Computed values

Q: What does revPBE+D3 give for B3 BeTe?
A: The mean atomic volume is 21.3 Å³/atom.

Q: What does PBEsol, at 300 K with vibrations, on the crystal relaxed again in that give for FeGe(OH)6 (P1)?
A: The mean atomic volume is 7.4 Å³/atom.